When Sr2CoO4 in I4/mmm is calculated with r2SCAN+U, the states at the Fermi level is 0.092 per eV per atom.

We ran r2SCAN meta-GGA on VMnPd3 in C2/c and found that its states at the Fermi level is 0.59 per eV per atom.

We ran r2SCAN+rVV10 on In4GaBi2 in Cmmm and found that its states at the Fermi level is 0.44 per eV per atom.

We ran r2SCAN+rVV10 on LaPdSb in P63/mmc and found that its states at the Fermi level is 0.18 per eV per atom.

We ran r2SCAN meta-GGA on CaPd4In6 in I-42m and found that its states at the Fermi level is 0.52 per eV per atom.

When MnNiAl2 in P4/mmm is calculated with r2SCAN meta-GGA, the states at the Fermi level is 0.46 per eV per atom.

When Ba2Ga5Sn3 in C2/c is calculated with r2SCAN meta-GGA, the states at the Fermi level is 0.28 per eV per atom.

When CoNb2S4 in Pnnm is calculated with r2SCAN meta-GGA, the states at the Fermi level is 0.19 per eV per atom.

We ran r2SCAN meta-GGA on Sc2Rh in I4/mcm and found that its states at the Fermi level is 1.01 per eV per atom.

We ran r2SCAN meta-GGA on Ag11In9 in P2/m and found that its states at the Fermi level is 0.26 per eV per atom.

When K3SrAm2O6 in C2/m is calculated with r2SCAN meta-GGA, the states at the Fermi level is 0.083 per eV per atom.

When Ti2NbNi2Zn2 in R-3m is calculated with r2SCAN meta-GGA, the states at the Fermi level is 0.64 per eV per atom.

We ran r2SCAN meta-GGA on Sr2Rh2Cu3 in C2/m and found that its states at the Fermi level is 0.36 per eV per atom.

When KCr5Te8 in C2/m is calculated with r2SCAN+rVV10, the states at the Fermi level is 0.25 per eV per atom.

We ran r2SCAN meta-GGA on Zr2AlGe in P21/m and found that its states at the Fermi level is 0.44 per eV per atom.

When Sr2Pt2Zn15 in R-3m is calculated with r2SCAN meta-GGA, the states at the Fermi level is 0.26 per eV per atom.